Calculated properties

CaYAlO4 (Pnma, #62) was studied in r2SCAN, where its magnetic moment equals 0.0 μB/atom. Within r2SCAN, YSc3C3 (R3c, #161) is found to have a magnetic moment of 0.0 μB/atom.